Simulation summary

## In4AlP3As2 in R3m
DFT (LDA) results
remark: without LO-TO splitting
maximum zone-center phonon frequency (no LO-TO splitting): 377 1/cm

## (1 1 0) Heusler Ni2MgSn surface, slab thickness = 8.6 Å
DFT-PBEsol results
work function Φ: 4.15 eV